DFT results

With LAK on r²SCAN geometries, we obtain for an O atom (bonded to 2 In and 1 Ga at 1.86 to 2.05 Å) in a-InGaZnO4 at a low density of 4.75 g/cm³ (undefected host, quenched structure no. 7) (remark: such values missed their lab check; a learned potential made the glass) a C_Q (e²qQ/h) of ¹⁷O of 5.01 MHz.